Simulation summary

## W3VN4 (Amm2), using the TaW3N4 cell parameters
GGA-PBEsol results
mean NN distance: 2.175 Å
mean V-site bond distance (CN = 6): 2.181 Å

## Sc2SiGe (Amm2), +2.25% shear strain between [010] and [001]
r²SCAN results
mean NN distance: 2.639 Å
minimum first-shell distance around Ge: 2.514 Å
maximum distance from Ge to its first-shell neighbors: 3.011 Å

## B2 MnNi (Pm-3m), +4.5% [001] uniaxial strain, lateral dimensions fixed
r²SCAN results
mean NN distance: 2.569 Å
minimum first-shell distance around Ni: 2.569 Å
maximum distance from Ni to its first-shell neighbors: 2.569 Å

## ordered Mg0.5Hg0.5O (Pmmn)
r²SCAN results
remark: doubtful: two programs disagree under PBEsol
mean NN distance: 2.104 Å
b-axis length: 4.173 Å
cell parameter along the c axis: 7.410 Å
mean Hg-site bond distance (CN = 6): 2.566 Å

## In7P2As3Sb2 (R3m), -2.25% [1-100] uniaxial strain, lateral dimensions fixed
r²SCAN results
mean NN distance: 2.617 Å
minimum first-shell distance around P: 2.555 Å
maximum distance from P to its first-shell neighbors: 2.615 Å

## BaMgCu2 (R-3m), on the lattice of BaMgAu2
r²SCAN results
mean NN distance: 2.836 Å
mean Cu-site bond distance (CN = 10): 3.079 Å

## In3LiSc3Si2 (P-62m), using the Sc3CuIn3Si2 cell parameters
r²SCAN results
mean NN distance: 2.758 Å
mean Li-site bond distance (CN = 9): 2.756 Å

## Hf4ON (Cmmm), on the lattice of Hf4CN
r²SCAN results
mean NN distance: 2.210 Å
mean O-site bond distance (CN = 6): 2.286 Å

## Hf4RhCu (P4/mmm), on the lattice of Hf4RhAu
r²SCAN results
mean NN distance: 2.873 Å
mean Cu-site bond distance (CN = 12): 3.012 Å

## ordered CdS0.5Se0.5 (I4_1/amd), +1.5% biaxial strain parallel to (001), zero out-of-plane strain
r²SCAN results
mean NN distance: 2.735 Å
minimum first-shell distance around Cd: 2.703 Å
maximum distance from Cd to its first-shell neighbors: 2.863 Å

## Al2CuCo (Fm-3m), using the IrCuAl2 cell parameters
r²SCAN results
mean NN distance: 2.586 Å
mean Co-site bond distance (CN = 8): 2.586 Å

## Cr3Ta4 (P6/mmm), +3.6% [0001] uniaxial strain, lateral dimensions fixed
r²SCAN results
mean NN distance: 2.616 Å
minimum first-shell distance around Cr: 2.433 Å
maximum distance from Cr to its first-shell neighbors: 2.433 Å

## ε-Ag3Sn (Pmmn), +1.5% uniaxial strain along [010], other dimensions held
r²SCAN results
mean NN distance: 2.962 Å
minimum first-shell distance around Ag: 2.952 Å
maximum distance from Ag to its first-shell neighbors: 3.057 Å

## TiBaAs2 (P6_3/mmc), +3.6% biaxial strain parallel to (0001), zero out-of-plane strain
r²SCAN results
mean NN distance: 2.864 Å
minimum first-shell distance around As: 2.720 Å
maximum distance from As to its first-shell neighbors: 2.720 Å

## AgAl7 (C2/m), on the lattice of CuAl7
r²SCAN results
mean NN distance: 2.770 Å
mean Ag-site bond distance (CN = 12): 2.790 Å

## ordered In2S0.5Se0.5Te2 (Pm), using the Sb4SSeTe4 cell parameters
r2SCAN+D3(BJ) results
mean NN distance: 2.748 Å
mean In-site bond distance (CN = 6): 2.986 Å

## AgCaSeCl (R-3m), +3% biaxial strain parallel to (0001), zero out-of-plane strain
HSE06+D3 results
mean NN distance: 2.779 Å
minimum first-shell distance around Se: 2.732 Å
maximum distance from Se to its first-shell neighbors: 3.010 Å

## chalcopyrite silver gallium ditelluride, +3% biaxial strain parallel to (110), zero out-of-plane strain
HSE results
mean NN distance: 2.722 Å
minimum first-shell distance around Te: 2.680 Å
maximum distance from Te to its first-shell neighbors: 2.880 Å

## LiC2O2 (C2/m), +2% biaxial strain parallel to (010), zero out-of-plane strain
HSE results
mean NN distance: 1.395 Å
minimum first-shell distance around O: 1.245 Å
maximum distance from O to its first-shell neighbors: 1.250 Å

## Ca2H2BrI (P4mm), using the Sr2H2BrI cell parameters
r²SCAN results
mean NN distance: 2.693 Å
mean Ca-site bond distance (CN = 4): 2.412 Å

## LuY3Ba4O10 (Cm), -3% biaxial strain parallel to (010), zero out-of-plane strain
r²SCAN results
mean NN distance: 2.230 Å
minimum first-shell distance around Ba: 2.601 Å
maximum distance from Ba to its first-shell neighbors: 2.936 Å

## InScC (R-3m), using the ScInO cell parameters
r²SCAN results
mean NN distance: 2.426 Å
mean C-site bond distance (CN = 4): 2.097 Å

## GaZn2Sc3 (P-3m1), +1.6% biaxial strain parallel to (0001), zero out-of-plane strain
r²SCAN results
mean NN distance: 2.844 Å
minimum first-shell distance around Zn: 2.822 Å
maximum distance from Zn to its first-shell neighbors: 3.414 Å

## CrMoW2 (Fm-3m), using the V2MoCr cell parameters
r²SCAN results
mean NN distance: 2.583 Å
mean W-site bond distance (CN = 8): 2.583 Å

## PtLu (Cmcm), using the YPt cell parameters
r²SCAN results
mean NN distance: 2.885 Å
mean Lu-site bond distance (CN = 7): 2.977 Å

## GaAlPBi (P3m1), using the GaAlPSb cell parameters
r²SCAN results
mean NN distance: 2.433 Å
mean Bi-site bond distance (CN = 4): 2.628 Å

## ordered PbS0.6Se0.4 (R-3m), -4.5% [0001] uniaxial strain, lateral dimensions fixed
r²SCAN results
mean NN distance: 2.975 Å
minimum first-shell distance around S: 2.951 Å
maximum distance from S to its first-shell neighbors: 2.956 Å

## BaPdSnSi2 (I4mm), on the lattice of BaPdGeSi2
r²SCAN results
mean NN distance: 2.659 Å
mean Sn-site bond distance (CN = 5): 2.713 Å

## AlGa2Ti (I-4m2), using the ZrGa2Al cell parameters
r²SCAN results
mean NN distance: 2.748 Å
mean Ti-site bond distance (CN = 12): 2.916 Å

## AgSeF6 (Fm-3m), using the AgTeF6 cell parameters
r²SCAN results
mean NN distance: 1.935 Å
mean Se-site bond distance (CN = 6): 1.863 Å

## Sr2SH2 (P-3m1), using the Ba2SH2 cell parameters
HSE results
mean NN distance: 2.820 Å
mean Sr-site bond distance (CN = 4): 2.763 Å

## ordered HgMnS1.5Te0.5 (Pm), using the Pb2Mn2S3Te cell parameters
r²SCAN results
mean NN distance: 2.492 Å
mean Hg-site bond distance (CN = 3): 2.604 Å